Computed values

Crystal; Case; Method; Remark; Result
chlorinated monoclinic HfO2(-111) (2.3 terminal Cl nm⁻², 6.9 bridging Cl nm⁻²); one impact of a neutral 15 eV Ar atom, incident along the surface normal, impact point 0.1 Å from the centre of the widest gap among the topmost atoms, path 0.14 Å from O at 0.6 Å below the top and 1.89 Å from Hf at 0.1 Å below the top, substrate at 0 K; r2SCAN molecular dynamics; one trajectory, not a mean; "greatest depth of the Ar (below the host's highest atom, negative above it) -0.86 Å; closest approach of the projectile to any Cl atom 2.34 Å; closest approach of the projectile to any Hf atom 2.13 Å; closest approach of the projectile to any O atom 1.97 Å"
clean TiN(100) surface; one impact of a neutral 35 eV Ar atom, 0 K slab, normal-incidence trajectory whose line lies 1.08 Å from N at the top and 1.12 Å from Ti 0.2 Å under the top; r2SCAN molecular dynamics; one trajectory, not a mean; "greatest depth of the Ar (below the host's highest atom, negative above it) -0.30 Å; closest approach of the projectile to any N atom 1.72 Å; closest approach of the projectile to any Ti atom 1.60 Å; greatest recoil energy of any of the slab's Ti atoms 10.11 eV; greatest recoil energy of any of the slab's N atoms 4.29 eV"